Hg6S5Te [P3m1, trigonal]
functional: PET-OMat-S (machine-learned potential)
second-order elastic constant C44: 13.24 GPa

Cu3Co2 [R-3m, rhombohedral], +3% biaxial (0001) strain at constant perpendicular cell length
functional: EAM (force field)
strain energy: 19.47 meV atom⁻¹
mean in-plane normal stress in the tension-positive convention: 8.254 GPa

TaNBr [P-3m1, trigonal], +4.5% (0001) biaxial strain
functional: PBE+D3(BJ)
density of states within about 0.4 eV of the Fermi energy: 0.547 states/eV per atom
strain energy: 65.73 meV atom⁻¹
mean in-plane normal stress in the tension-positive convention: 12.37 GPa

mackinawite (iron monosulfide) [P4/nmm, tetragonal]
functional: PET-OMat-S (machine-learned potential)
remark: doubtful: it includes the strain energy of another functional's geometry
formation energy per atom: -0.52 eV/atom
observed: FeS (α, P-62c): formation enthalpy -100 kJ/mol (298 K)